Simulation summary

| crystal | symmetry | system | functional | result |
|---|---|---|---|---|
| Sr₂CaBN₃ | P4/mmm | free carriers (electrons) | r²SCAN+SOC | maximum PF/τ at 300 K 2.6 ×10¹⁰ W/(m K² s); maximum PF/τ at 600 K 15 ×10¹⁰ W/(m K² s); maximum PF/τ at 900 K 45 ×10¹⁰ W/(m K² s) |
| HfAl₄C₄ | P3̄m1 | for T = 300 K | r²SCAN | median phonon group velocity (heat-carrying modes, minimum-κ direction) 3.8 km s⁻¹; median relaxation time of heat-carrying phonons along the lowest-κ direction 48 ps |